Computed values

r2SCAN+rVV10 gives TlIn2AcBr6 (R3) an Ac 6d electron count per atom (filled states) of 1.6, an Ac 5f electron count per atom (filled states) of 0.4, a centroid of the occupied Ac 5f PDOS (E_VBM = 0) of -2.13 eV, a Br 4p electron count per atom (filled states) of 5.3 and a centroid of the occupied Br 4p PDOS (E_VBM = 0) of -2.19 eV.

DFT (r2SCAN) predicts that Sn2Ir3La (P6/mmm, #191) has a Sn 5s electron count per atom (filled states) of 1.3, a tin 5s band centre (filled states only, Fermi level at zero) of -8.60 eV, a Sn 5p electron count per atom (filled states) of 2.6 and a tin 5p band centre (filled states only, Fermi level at zero) of -4.08 eV.

DFT (r2SCAN) gives KEu(SO4)2 (P-1) a K 3p electron count per atom (filled states) of 6.0, a centroid of the occupied K 3p PDOS (E_VBM = 0) of -10.91 eV, a Eu 5d electron count per atom (filled states) of 1.1, a centroid of the occupied Eu 5d PDOS (E_VBM = 0) of -4.28 eV, a Eu 4f electron count per atom (filled states) of 6.2 and a centroid of the occupied Eu 4f PDOS (E_VBM = 0) of -0.93 eV.

r2SCAN+U gives Ba2Ti2F11 (P3221) a Ba 5p electron count per atom (filled states) of 6.0, a centroid of the occupied Ba 5p PDOS (E_VBM = 0) of -12.77 eV, a Ti 3d electron count per atom (filled states) of 1.8, a centroid of the occupied Ti 3d PDOS (E_VBM = 0) of -5.45 eV, a F 2p electron count per atom (filled states) of 5.6 and a centroid of the occupied F 2p PDOS (E_VBM = 0) of -5.80 eV.

DFT (r2SCAN) predicts that Ni2PtSe4 (Fd-3m) has a Ni 3d electron count per atom (filled states) of 8.7, a nickel 3d band centre (filled states only, Fermi level at zero) of -2.64 eV, a Pt 5d electron count per atom (filled states) of 8.8, a platinum 5d band centre (filled states only, Fermi level at zero) of -3.45 eV, a Se 4p electron count per atom (filled states) of 4.4 and a selenium 4p band centre (filled states only, Fermi level at zero) of -4.37 eV.

r2SCAN+U gives Cr2MnSbO8 (Cmmm, #65) a Mn 3d electron count per atom (filled states) of 4.8, a manganese 3d band centre (filled states only, Fermi level at zero) of -4.80 eV, a Cr 3d electron count per atom (filled states) of 4.0, a chromium 3d band centre (filled states only, Fermi level at zero) of -2.87 eV, a Sb 5s electron count per atom (filled states) of 0.7 and an antimony 5s band centre (filled states only, Fermi level at zero) of -9.10 eV.

r2SCAN+rVV10 predicts that Al2TlCsCl8 (R-3, #148) has a Cs 5p electron count per atom (filled states) of 6.0, a centroid of the occupied Cs 5p PDOS (E_VBM = 0) of -5.91 eV, a Tl 6s electron count per atom (filled states) of 2.0, a centroid of the occupied Tl 6s PDOS (E_VBM = 0) of -2.40 eV, a Tl 6p electron count per atom (filled states) of 0.6 and an Al 3p electron count per atom (filled states) of 1.5.

r2SCAN+rVV10 gives BiPbTlCl6 (P-31c, #163) a Tl 6s electron count per atom (filled states) of 2.0, a centroid of the occupied Tl 6s PDOS (E_VBM = 0) of -3.11 eV, a Tl 6p electron count per atom (filled states) of 0.7, a Pb 6s electron count per atom (filled states) of 2.0, a centroid of the occupied Pb 6s PDOS (E_VBM = 0) of -6.21 eV and a Pb 6p electron count per atom (filled states) of 1.2.

r2SCAN+rVV10 predicts that NiRbCsH6 (P3m1, #156) has a H 1s electron count per atom (filled states) of 1.3 and a centroid of the occupied H 1s PDOS (E_VBM = 0) of -1.27 eV.

DFT (r2SCAN) predicts that InCuPdSc (F-43m, #216) has an In 5s electron count per atom (filled states) of 1.2, an indium 5s band centre (filled states only, Fermi level at zero) of -6.31 eV, an In 5p electron count per atom (filled states) of 2.7 and an indium 5p band centre (filled states only, Fermi level at zero) of -2.89 eV.

DFT (r2SCAN) gives NbURbO6 (Imma, #74) a Rb 4p electron count per atom (filled states) of 6.0, a centroid of the occupied Rb 4p PDOS (E_VBM = 0) of -9.50 eV, a U 6d electron count per atom (filled states) of 1.7, a centroid of the occupied U 6d PDOS (E_VBM = 0) of -3.28 eV, a U 5f electron count per atom (filled states) of 2.4 and a centroid of the occupied U 5f PDOS (E_VBM = 0) of -2.00 eV.

DFT (r2SCAN) gives ZrCaTeO6 (P-31c, #163) a Zr 4d electron count per atom (filled states) of 1.7, a centroid of the occupied Zr 4d PDOS (E_VBM = 0) of -2.72 eV, a Te 5s electron count per atom (filled states) of 0.7, a centroid of the occupied Te 5s PDOS (E_VBM = 0) of -8.61 eV, a Te 5p electron count per atom (filled states) of 1.2 and a centroid of the occupied Te 5p PDOS (E_VBM = 0) of -4.83 eV.

DFT (r2SCAN) gives Zn2Mn6CN (P4/mmm, #123) a Mn 3d electron count per atom (filled states) of 5.6, a manganese 3d band centre (filled states only, Fermi level at zero) of -3.03 eV, a Zn 3d electron count per atom (filled states) of 10, a zinc 3d band centre (filled states only, Fermi level at zero) of -7.39 eV, a C 2p electron count per atom (filled states) of 3.7 and a carbon 2p band centre (filled states only, Fermi level at zero) of -4.90 eV.

r2SCAN+U predicts that Rb4AcNp3O12 (C2/m) has a Rb 4p electron count per atom (filled states) of 5.9, a centroid of the occupied Rb 4p PDOS (E_VBM = 0) of -9.89 eV, an Ac 6d electron count per atom (filled states) of 1.1, a centroid of the occupied Ac 6d PDOS (E_VBM = 0) of -3.69 eV, an Ac 5f electron count per atom (filled states) of 0.5 and a centroid of the occupied Ac 5f PDOS (E_VBM = 0) of -3.02 eV.

r2SCAN+rVV10 gives AgH3F6 (P-1, #2) an Ag 4d electron count per atom (filled states) of 8.9, a centroid of the occupied Ag 4d PDOS (E_VBM = 0) of -3.18 eV, a H 1s electron count per atom (filled states) of 0.3, a centroid of the occupied H 1s PDOS (E_VBM = 0) of -5.91 eV, a F 2p electron count per atom (filled states) of 5.6 and a centroid of the occupied F 2p PDOS (E_VBM = 0) of -2.52 eV.

r2SCAN+rVV10 predicts that CuRbI2Cl6 (P-1, #2) has a Cl 3p electron count per atom (filled states) of 5.4 and a centroid of the occupied Cl 3p PDOS (E_VBM = 0) of -2.48 eV.

DFT (r2SCAN) predicts that Sr2ZnGa4Ge3 (P-4m2) has a Zn 3d electron count per atom (filled states) of 10, a zinc 3d band centre (filled states only, Fermi level at zero) of -7.59 eV, a Ga 4s electron count per atom (filled states) of 1.3, a gallium 4s band centre (filled states only, Fermi level at zero) of -6.52 eV, a Ga 4p electron count per atom (filled states) of 2.3 and a gallium 4p band centre (filled states only, Fermi level at zero) of -3.77 eV.

DFT (r2SCAN) gives Ir (P42/mnm, #136) an Ir 5d electron count per atom (filled states) of 7.8 and an iridium 5d band centre (filled states only, Fermi level at zero) of -3.97 eV.

r2SCAN+rVV10 predicts that AuPdSr4 (C2/c, #15) has a Pd 4d electron count per atom (filled states) of 9.8, a palladium 4d band centre (filled states only, Fermi level at zero) of -2.90 eV, an Au 5d electron count per atom (filled states) of 9.9 and a gold 5d band centre (filled states only, Fermi level at zero) of -4.93 eV.

r2SCAN+rVV10 gives GaPTeS3 (P1, #1) a Te 5p electron count per atom (filled states) of 4.1, a centroid of the occupied Te 5p PDOS (E_VBM = 0) of -1.94 eV, a S 3p electron count per atom (filled states) of 4.5 and a centroid of the occupied S 3p PDOS (E_VBM = 0) of -3.13 eV.

r2SCAN+rVV10 predicts that Sb2Te2O7 (C2/m) has a Sb 5s electron count per atom (filled states) of 1.6, a centroid of the occupied Sb 5s PDOS (E_VBM = 0) of -6.32 eV, a Sb 5p electron count per atom (filled states) of 1.5, a centroid of the occupied Sb 5p PDOS (E_VBM = 0) of -3.85 eV, a Te 5s electron count per atom (filled states) of 1.4 and a centroid of the occupied Te 5s PDOS (E_VBM = 0) of -8.66 eV.

DFT (r2SCAN) predicts that InThH (Cmcm, #63) has an In 5p electron count per atom (filled states) of 2.1, an indium 5p band centre (filled states only, Fermi level at zero) of -2.30 eV, a H 1s electron count per atom (filled states) of 1.0 and a hydrogen 1s band centre (filled states only, Fermi level at zero) of -5.29 eV.

r2SCAN+rVV10 gives HfTeS (C2/m) a Hf 5d electron count per atom (filled states) of 2.7, a Te 5s electron count per atom (filled states) of 1.8, a tellurium 5s band centre (filled states only, Fermi level at zero) of -11.22 eV, a Te 5p electron count per atom (filled states) of 4.3, a tellurium 5p band centre (filled states only, Fermi level at zero) of -2.69 eV and a S 3p electron count per atom (filled states) of 4.6.

DFT (r2SCAN) predicts that ZnCo2YGe2 (P-3m1, #164) has an Y 4d electron count per atom (filled states) of 2.2, an yttrium 4d band centre (filled states only, Fermi level at zero) of -2.64 eV, a Co 3d electron count per atom (filled states) of 8.1, a cobalt 3d band centre (filled states only, Fermi level at zero) of -1.84 eV, a Zn 3d electron count per atom (filled states) of 9.9 and a zinc 3d band centre (filled states only, Fermi level at zero) of -7.76 eV.

DFT (r2SCAN) gives In6Y5Ca (Immm, #71) an Y 4d electron count per atom (filled states) of 2.1, an yttrium 4d band centre (filled states only, Fermi level at zero) of -2.02 eV, an In 5s electron count per atom (filled states) of 1.2, an indium 5s band centre (filled states only, Fermi level at zero) of -5.86 eV, an In 5p electron count per atom (filled states) of 2.3 and an indium 5p band centre (filled states only, Fermi level at zero) of -2.17 eV.

r2SCAN+U predicts that RuCuF6 (P-1, #2) has a Cu 3d electron count per atom (filled states) of 9.1, a centroid of the occupied Cu 3d PDOS (E_VBM = 0) of -4.24 eV, a Ru 4d electron count per atom (filled states) of 5.5, a centroid of the occupied Ru 4d PDOS (E_VBM = 0) of -3.94 eV, a F 2p electron count per atom (filled states) of 5.6 and a centroid of the occupied F 2p PDOS (E_VBM = 0) of -4.89 eV.

r2SCAN+U gives KPuO5C (P63/mmc, #194) a K 3p electron count per atom (filled states) of 6.0, a centroid of the occupied K 3p PDOS (E_VBM = 0) of -12.26 eV, a Pu 6d electron count per atom (filled states) of 1.4, a centroid of the occupied Pu 6d PDOS (E_VBM = 0) of -3.93 eV, a Pu 5f electron count per atom (filled states) of 5.1 and a centroid of the occupied Pu 5f PDOS (E_VBM = 0) of -0.98 eV.

r2SCAN+rVV10 predicts that La4SiPS2 (P2/m, #10) has a La 5d electron count per atom (filled states) of 2.0, a La 4f electron count per atom (filled states) of 0.2, a lanthanum 4f band centre (filled states only, Fermi level at zero) of -2.14 eV, a Si 3p electron count per atom (filled states) of 3.0, a silicon 3p band centre (filled states only, Fermi level at zero) of -1.20 eV and a P 3p electron count per atom (filled states) of 3.8.

r2SCAN+rVV10 predicts that Ba3BiO3Cl3 (Pnma) has an O 2p electron count per atom (filled states) of 5.2, a centroid of the occupied O 2p PDOS (E_VBM = 0) of -1.04 eV, a Cl 3p electron count per atom (filled states) of 5.8 and a centroid of the occupied Cl 3p PDOS (E_VBM = 0) of -1.96 eV.

DFT (r2SCAN) predicts that Rh2SbAs (Pmc21) has a Rh 4d electron count per atom (filled states) of 8.4, a rhodium 4d band centre (filled states only, Fermi level at zero) of -3.14 eV, a Sb 5s electron count per atom (filled states) of 1.6, an antimony 5s band centre (filled states only, Fermi level at zero) of -10.48 eV, a Sb 5p electron count per atom (filled states) of 3.1 and an antimony 5p band centre (filled states only, Fermi level at zero) of -4.51 eV.

DFT (r2SCAN) predicts that SnNi21B20 (Pm-3m, #221) has a B 2p electron count per atom (filled states) of 2.8 and a boron 2p band centre (filled states only, Fermi level at zero) of -5.96 eV.

r2SCAN+rVV10 predicts that C6H4AgNO2 (P21/c, #14) has an Ag 4d electron count per atom (filled states) of 9.8, a centroid of the occupied Ag 4d PDOS (E_VBM = 0) of -2.14 eV, a C 2p electron count per atom (filled states) of 2.5, a centroid of the occupied C 2p PDOS (E_VBM = 0) of -5.50 eV, an O 2p electron count per atom (filled states) of 4.7 and a centroid of the occupied O 2p PDOS (E_VBM = 0) of -3.53 eV.